Within DD-PBE0 on r2SCAN geometries, one additional Co atom in a low-density amorphous SiO2 network (mean over cells' lowest sites) (remark: not checked against measurements; the glass is a bond-switching model) is found to have a (2+/+) charge transition level above the VBM of 5.35 eV and a (+/-) charge transition level above the VBM of 7.98 eV.
Within r2SCAN with semicore states, a Zn atom (bonded to 4 O at 1.95 to 2.03 Å) in a-InGaZnO (In:Ga:Zn = 2:1:3) (defect-free, quenched sample 4) (remark: such values missed their lab check; a learned potential made the glass) is found to have a ⁶⁷Zn quadrupolar coupling constant C_Q of 26.2 MHz.
Within r2SCAN meta-GGA, a Be–Fe defect pair (Be_Ga–Fe_Ga) in wurtzite gallium nitride (No. 186) (in its lowest form at each charge) (remark: not checked against measurements) is found to have a P_min (q = 0), lowest principal value of the elastic dipole tensor Pij (P > 0 for expansion) of -9.0 eV, a second-largest principal component of the elastic dipole tensor for charge state 0 (positive if the defect expands the lattice) of -6.5 eV and a maximum eigenvalue of the elastic dipole tensor Pij for q = 0 (positive = expansive) of -5.7 eV.
the reaction AlH3(N(CH3)3)* → AlH3* + N(CH3)3* on Al/Co-terminated CoAl(110) precovered with 3.3 CH2CHCH2 per nm² (0.91 nm² cell) was studied in harmonic transition-state theory on rev-vdW-DF2 (remark: this method missed its lab check on clean surfaces' barriers; only an estimate, as no saddle converged; may be too fast, as any rise to the separated fragments isn't counted), where its log10 kf(200 °C) in s⁻¹ equals 9.3, its log10 kf(300 °C) in s⁻¹ equals 10.0, its log10 kf(400 °C) in s⁻¹ equals 10.6 and its common logarithm of the reaction probability per surface collision from the gas phase at 300 °C, layer blocking not included equals 0.0.
O3 on clean InAs(110) (coverage 0.64 per nm², intact) was studied in HSE06-D3//r2SCAN+rVV10 (remark: the same calculation in r2SCAN+rVV10 missed its lab check; at best metastable, as a reacted form is lower in r2SCAN+rVV10; a bond of the surface opens), where its adsorbate binding energy Eb (more negative = stronger binding) equals -2.06 eV.
Within RPBE on r2SCAN geometries, one impact of a neutral 25 eV Ar atom on α-cristobalite SiO2(101) with trimethylsiloxy and OH coverages of 2.4 and 2.4 nm⁻² (incident along the normal, on a line that passes 1.79 Å from H 0.4 Å above the top and 1.19 Å from H 0.1 Å below the top, slab at 0 K) (remark: not checked against measurements; a longer run might end differently; one trajectory, not a mean) is found to have a residual energy change ΔE (relaxed slab and departed species at rest minus unperturbed slab and free projectile) of 0.42 eV.
Within r2SCAN-D4/SMD//B3LYP-D4, the aqueous cleavage of the Si-H bond of SiH-H on an edge of a ten-atom cage cut from silicon and capped with H, as on a (100) face (a cluster model of silicon) by HF2⁻ with NH4⁺ (3 further explicit waters, etchant at 1 mol/L, its parts already together, associative path) (remark: this method missed its lab check; the change with temperature is unreliable) is found to have a common logarithm of the transition-state theory (TST) rate per bond per second with 1 molar pre-associated etchant at 80 °C of -0.1.
Within r2SCAN+rVV10, the band of the Mo-F stretch of F bonded to Mo and W (one mode per cell) at the reacting site after the step WF5* → WF4* + F* (earlier: WF6 dissociates at its bond to F) on bare Mo(110) surface (1.1 nm² cell) (remark: other bonds also changed, which the equation doesn't show; the product may have lower forms) is found to have a bond length averaged over the stretching bonds of 2.152 angstrom and a longitudinal interatomic force constant (Cartesian IFC) of the bond of 5.2 eV/Å².